zircon-type hafnium silicate, Ag_i defect, in the lowest form on its migration path by GGA-PBEsol (remark: a rival form or path lies close; the supercell may bias an open shell's anisotropy; not checked against measurements) => P_min (q = 0), lowest principal value of the elastic dipole tensor Pij (P > 0 for expansion) 12.6 eV, middle principal value of the elastic dipole tensor Pij at q = 0 (positive = expands the crystal) 17.1 eV, P1 in the 0 charge state (elastic dipole principal values ordered P1 ≥ P2 ≥ P3, positive for dilatation of the crystal) 23.2 eV
cubic boron arsenide, As_B-As_B associate, in its lowest form at each charge by r²SCAN (remark: not checked against measurements) => minimum principal component of the elastic dipole tensor, charge state +1, Fermi level at the valence band maximum (positive for expansion) 20.8 eV, second-largest principal value of the elastic dipole tensor Pij at q = +1 with the Fermi level at the valence band edge (positive sign for expansion) 32.4 eV, largest principal value of the elastic dipole tensor in charge state +1 with the Fermi level at the VBM (positive for lattice expansion) 37.9 eV
diamond-cubic Ge (Fd-3m), P on Ge's site next to a vacancy of Ge, in its lowest form at each charge by DD-r2SCAN => minimum principal component of the elastic dipole tensor, charge state -2, Fermi level at the valence band maximum (positive for expansion) -16.4 eV, second-largest principal value of the elastic dipole tensor Pij at q = -2 with the Fermi level at the valence band edge (positive sign for expansion) -7.6 eV, largest principal value of the elastic dipole tensor in charge state -2 with the Fermi level at the VBM (positive for lattice expansion) -3.4 eV
HZO (#7), Sr_Hf-V_O associate, an ordered alloy, in its lowest form at each charge by HSE (remark: not checked against measurements) => P_min (q = 0), lowest principal value of the elastic dipole tensor Pij (P > 0 for expansion) 9.6 eV, middle principal value of the elastic dipole tensor Pij at q = 0 (positive = expands the crystal) 11.1 eV, P1 in the 0 charge state (elastic dipole principal values ordered P1 ≥ P2 ≥ P3, positive for dilatation of the crystal) 16.3 eV
4H-silicon carbide (#186), P_Si-N_i associate, in its lowest form at each charge by HSE (remark: not checked against measurements) => P_min (q = 0), lowest principal value of the elastic dipole tensor Pij (P > 0 for expansion) -1.9 eV, middle principal value of the elastic dipole tensor Pij at q = 0 (positive = expands the crystal) 2.9 eV, P1 in the 0 charge state (elastic dipole principal values ordered P1 ≥ P2 ≥ P3, positive for dilatation of the crystal) 33.7 eV
wurtzite AlN (P63mc), Be on Al's site next to Si on Al's site, in its lowest form at each charge by r²SCAN (remark: not checked against measurements) => P_min (q = 0), lowest principal value of the elastic dipole tensor Pij (P > 0 for expansion) -10.9 eV, middle principal value of the elastic dipole tensor Pij at q = 0 (positive = expands the crystal) -9.9 eV, P1 in the 0 charge state (elastic dipole principal values ordered P1 ≥ P2 ≥ P3, positive for dilatation of the crystal) -9.1 eV
cubic gallium arsenide, Si_As-H_i associate, in its lowest form at each charge by r²SCAN => P_min (q = 0), lowest principal value of the elastic dipole tensor Pij (P > 0 for expansion) 3.1 eV, middle principal value of the elastic dipole tensor Pij at q = 0 (positive = expands the crystal) 3.1 eV, P1 in the 0 charge state (elastic dipole principal values ordered P1 ≥ P2 ≥ P3, positive for dilatation of the crystal) 6.1 eV
A-lanthana, Hf_La-Sr_La associate, in its lowest form at each charge by HSE (remark: the supercell may bias an open shell's anisotropy; unreliable, as a carrier is only weakly bound; not checked against measurements) => minimum principal component of the elastic dipole tensor, charge state -1, Fermi level at the valence band maximum (positive for expansion) 0.1 eV, second-largest principal value of the elastic dipole tensor Pij at q = -1 with the Fermi level at the valence band edge (positive sign for expansion) 0.8 eV, largest principal value of the elastic dipole tensor in charge state -1 with the Fermi level at the VBM (positive for lattice expansion) 4.5 eV
wurtzite GaN (P63mc), F on N's site next to Fe on Ga's site, in its lowest form at each charge by DD-r2SCAN (remark: not checked against measurements) => minimum principal component of the elastic dipole tensor, charge state +2, Fermi level at the valence band maximum (positive for expansion) 4.3 eV, second-largest principal value of the elastic dipole tensor Pij at q = +2 with the Fermi level at the valence band edge (positive sign for expansion) 11.4 eV, largest principal value of the elastic dipole tensor in charge state +2 with the Fermi level at the VBM (positive for lattice expansion) 11.8 eV
bixbyite scandia, N_O-H_i associate, in its lowest form at each charge by DD-r2SCAN (remark: the pair may not be bound; the supercell may bias an open shell's anisotropy; not checked against measurements) => minimum principal component of the elastic dipole tensor, charge state +3, Fermi level at the valence band maximum (positive for expansion) 5.5 eV, second-largest principal value of the elastic dipole tensor Pij at q = +3 with the Fermi level at the valence band edge (positive sign for expansion) 10.9 eV, largest principal value of the elastic dipole tensor in charge state +3 with the Fermi level at the VBM (positive for lattice expansion) 17.5 eV
sinoite (disilicon dinitride oxide), N_O-V_O associate, in its lowest form at each charge by DD-r2SCAN (remark: not checked against measurements) => minimum principal component of the elastic dipole tensor, charge state -1, Fermi level at the valence band maximum (positive for expansion) -8.8 eV, second-largest principal value of the elastic dipole tensor Pij at q = -1 with the Fermi level at the valence band edge (positive sign for expansion) -5.3 eV, largest principal value of the elastic dipole tensor in charge state -1 with the Fermi level at the VBM (positive for lattice expansion) -0.6 eV
alpha-quartz silica (#154), N_O-S_O associate, in its lowest form at each charge by DD-r2SCAN (remark: the supercell may bias an open shell's anisotropy; not checked against measurements) => P_min (q = 0), lowest principal value of the elastic dipole tensor Pij (P > 0 for expansion) 1.8 eV, middle principal value of the elastic dipole tensor Pij at q = 0 (positive = expands the crystal) 3.6 eV, P1 in the 0 charge state (elastic dipole principal values ordered P1 ≥ P2 ≥ P3, positive for dilatation of the crystal) 9.6 eV
zinc blende cadmium telluride, Na_Cd-V_Cd associate, in its lowest form at each charge by HSE (remark: not checked against measurements) => minimum principal component of the elastic dipole tensor, charge state -1, Fermi level at the valence band maximum (positive for expansion) -8.4 eV, second-largest principal value of the elastic dipole tensor Pij at q = -1 with the Fermi level at the valence band edge (positive sign for expansion) -2.2 eV, largest principal value of the elastic dipole tensor in charge state -1 with the Fermi level at the VBM (positive for lattice expansion) -0.9 eV
cubic boron nitride (#216), Ag_i defect, in the lowest form on its migration path by GGA-PBEsol (remark: not checked against measurements) => P_min (q = 0), lowest principal value of the elastic dipole tensor Pij (P > 0 for expansion) 42.3 eV, middle principal value of the elastic dipole tensor Pij at q = 0 (positive = expands the crystal) 55.3 eV, P1 in the 0 charge state (elastic dipole principal values ordered P1 ≥ P2 ≥ P3, positive for dilatation of the crystal) 74.4 eV
zinc blende indium phosphide (#216), Be_In-N_P associate, in its lowest form at each charge by DD-r2SCAN => minimum principal component of the elastic dipole tensor, charge state +2, Fermi level at the valence band maximum (positive for expansion) 2.9 eV, second-largest principal value of the elastic dipole tensor Pij at q = +2 with the Fermi level at the valence band edge (positive sign for expansion) 6.3 eV, largest principal value of the elastic dipole tensor in charge state +2 with the Fermi level at the VBM (positive for lattice expansion) 10.7 eV
α-aluminum oxide (#167), Zn_Al-Zn_Al associate, in its lowest form at each charge by HSEsol (remark: the supercell may bias an open shell's anisotropy; not checked against measurements) => minimum principal component of the elastic dipole tensor, charge state -1, Fermi level at the valence band maximum (positive for expansion) 7.5 eV, second-largest principal value of the elastic dipole tensor Pij at q = -1 with the Fermi level at the valence band edge (positive sign for expansion) 17.5 eV, largest principal value of the elastic dipole tensor in charge state -1 with the Fermi level at the VBM (positive for lattice expansion) 21.3 eV
zinc blende gallium antimonide, Zn_Ga-V_Sb associate, in its lowest form at each charge by HSE (remark: not checked against measurements) => P_min (q = 0), lowest principal value of the elastic dipole tensor Pij (P > 0 for expansion) -12.1 eV, middle principal value of the elastic dipole tensor Pij at q = 0 (positive = expands the crystal) -2.2 eV, P1 in the 0 charge state (elastic dipole principal values ordered P1 ≥ P2 ≥ P3, positive for dilatation of the crystal) -0.5 eV
diamond cubic silicon (#227), Pt_Si-Te_Si associate, in its lowest form at each charge by DD-r2SCAN (remark: the spin is unsure) => P_min (q = 0), lowest principal value of the elastic dipole tensor Pij (P > 0 for expansion) -3.4 eV, middle principal value of the elastic dipole tensor Pij at q = 0 (positive = expands the crystal) 11.9 eV, P1 in the 0 charge state (elastic dipole principal values ordered P1 ≥ P2 ≥ P3, positive for dilatation of the crystal) 12.1 eV
monoclinic hafnia, Lu_Hf-W_Hf associate, in its lowest form at each charge by HSE (remark: not checked against measurements) => minimum principal component of the elastic dipole tensor, charge state +1, Fermi level at the valence band maximum (positive for expansion) -2.8 eV, second-largest principal value of the elastic dipole tensor Pij at q = +1 with the Fermi level at the valence band edge (positive sign for expansion) -0.6 eV, largest principal value of the elastic dipole tensor in charge state +1 with the Fermi level at the VBM (positive for lattice expansion) 2.2 eV
c-indium(III) oxide, F_O-Zn_In associate, in its lowest form at each charge by r²SCAN (remark: not checked against measurements) => P_min (q = 0), lowest principal value of the elastic dipole tensor Pij (P > 0 for expansion) -4.7 eV, middle principal value of the elastic dipole tensor Pij at q = 0 (positive = expands the crystal) -2.2 eV, P1 in the 0 charge state (elastic dipole principal values ordered P1 ≥ P2 ≥ P3, positive for dilatation of the crystal) -1.9 eV
cubic copper(I) oxide (#224), Zn_Cu-Zn_Cu associate, in its lowest form at each charge by DD-r2SCAN (remark: not checked against measurements) => P_min (q = 0), lowest principal value of the elastic dipole tensor Pij (P > 0 for expansion) 1.8 eV, middle principal value of the elastic dipole tensor Pij at q = 0 (positive = expands the crystal) 2.1 eV, P1 in the 0 charge state (elastic dipole principal values ordered P1 ≥ P2 ≥ P3, positive for dilatation of the crystal) 5.1 eV
beta-silicon nitride (#176), Hf_Si-P_Si associate, in its lowest form at each charge by r²SCAN (remark: not checked against measurements) => minimum principal component of the elastic dipole tensor, charge state +1, Fermi level at the valence band maximum (positive for expansion) 6.8 eV, second-largest principal value of the elastic dipole tensor Pij at q = +1 with the Fermi level at the valence band edge (positive sign for expansion) 16.2 eV, largest principal value of the elastic dipole tensor in charge state +1 with the Fermi level at the VBM (positive for lattice expansion) 19.4 eV
cubic diamond (carbon), Al_C-Si_C associate, in its lowest form at each charge by r²SCAN => minimum principal component of the elastic dipole tensor, charge state +1, Fermi level at the valence band maximum (positive for expansion) 14.8 eV, second-largest principal value of the elastic dipole tensor Pij at q = +1 with the Fermi level at the valence band edge (positive sign for expansion) 58.3 eV, largest principal value of the elastic dipole tensor in charge state +1 with the Fermi level at the VBM (positive for lattice expansion) 58.3 eV
zircon (ZrSiO4), F_O-V_O associate, in its lowest form at each charge by HSE (remark: not checked against measurements) => minimum principal component of the elastic dipole tensor, charge state -1, Fermi level at the valence band maximum (positive for expansion) -3.0 eV, second-largest principal value of the elastic dipole tensor Pij at q = -1 with the Fermi level at the valence band edge (positive sign for expansion) -1.7 eV, largest principal value of the elastic dipole tensor in charge state -1 with the Fermi level at the VBM (positive for lattice expansion) 5.0 eV
MgO (Fm-3m), Al on Mg's site next to F on O's site, in its lowest form at each charge by HSE (remark: not checked against measurements) => P_min (q = 0), lowest principal value of the elastic dipole tensor Pij (P > 0 for expansion) 7.2 eV, middle principal value of the elastic dipole tensor Pij at q = 0 (positive = expands the crystal) 7.4 eV, P1 in the 0 charge state (elastic dipole principal values ordered P1 ≥ P2 ≥ P3, positive for dilatation of the crystal) 17.3 eV
cubic calcium fluoride (#225), Cd_Ca-V_Ca associate, in the lowest form on its migration path by r²SCAN (remark: a rival form or path lies close; not checked against measurements) => minimum principal component of the elastic dipole tensor, charge state -2, Fermi level at the valence band maximum (positive for expansion) 8.7 eV, second-largest principal value of the elastic dipole tensor Pij at q = -2 with the Fermi level at the valence band edge (positive sign for expansion) 8.8 eV, largest principal value of the elastic dipole tensor in charge state -2 with the Fermi level at the VBM (positive for lattice expansion) 8.8 eV
CuAu-type GaInAs2, Te_As-V_Ga associate, an ordered alloy, in its lowest form at each charge by r²SCAN (remark: not checked against measurements) => minimum principal component of the elastic dipole tensor, charge state -2, Fermi level at the valence band maximum (positive for expansion) -2.7 eV, second-largest principal value of the elastic dipole tensor Pij at q = -2 with the Fermi level at the valence band edge (positive sign for expansion) -2.4 eV, largest principal value of the elastic dipole tensor in charge state -2 with the Fermi level at the VBM (positive for lattice expansion) 0.6 eV
wurtzite zinc oxide (#186), Na_Zn-S_O associate, in its lowest form at each charge by r²SCAN (remark: not checked against measurements) => minimum principal component of the elastic dipole tensor, charge state +1, Fermi level at the valence band maximum (positive for expansion) 10.9 eV, second-largest principal value of the elastic dipole tensor Pij at q = +1 with the Fermi level at the valence band edge (positive sign for expansion) 17.8 eV, largest principal value of the elastic dipole tensor in charge state +1 with the Fermi level at the VBM (positive for lattice expansion) 20.5 eV
rhombohedral LAO (#167), Ca_La-H_i associate, in its lowest form at each charge by r²SCAN (remark: rough, as the host's stress is far from linear; the pair may not be bound; not checked against measurements) => minimum principal component of the elastic dipole tensor, charge state -2, Fermi level at the valence band maximum (positive for expansion) -4.0 eV, second-largest principal value of the elastic dipole tensor Pij at q = -2 with the Fermi level at the valence band edge (positive sign for expansion) 9.6 eV, largest principal value of the elastic dipole tensor in charge state -2 with the Fermi level at the VBM (positive for lattice expansion) 11.8 eV
zinc blende gallium phosphide (#216), Mg_Ga-V_Ga associate, in its lowest form at each charge by HSE (remark: the pair may not be bound; not checked against measurements) => minimum principal component of the elastic dipole tensor, charge state -4, Fermi level at the valence band maximum (positive for expansion) -2.9 eV, second-largest principal value of the elastic dipole tensor Pij at q = -4 with the Fermi level at the valence band edge (positive sign for expansion) -1.9 eV, largest principal value of the elastic dipole tensor in charge state -4 with the Fermi level at the VBM (positive for lattice expansion) -1.3 eV
zinc blende ZnS, Ag_Zn-Na_Zn associate, in its lowest form at each charge by DD-r2SCAN (remark: not checked against measurements) => minimum principal component of the elastic dipole tensor, charge state -1, Fermi level at the valence band maximum (positive for expansion) 5.5 eV, second-largest principal value of the elastic dipole tensor Pij at q = -1 with the Fermi level at the valence band edge (positive sign for expansion) 10.9 eV, largest principal value of the elastic dipole tensor in charge state -1 with the Fermi level at the VBM (positive for lattice expansion) 11.0 eV
C-type yttria, Zr_Y-V_O associate, in its lowest form at each charge by HSE (remark: the spin is unsure; not checked against measurements) => minimum principal component of the elastic dipole tensor, charge state -1, Fermi level at the valence band maximum (positive for expansion) -2.7 eV, second-largest principal value of the elastic dipole tensor Pij at q = -1 with the Fermi level at the valence band edge (positive sign for expansion) 1.1 eV, largest principal value of the elastic dipole tensor in charge state -1 with the Fermi level at the VBM (positive for lattice expansion) 3.1 eV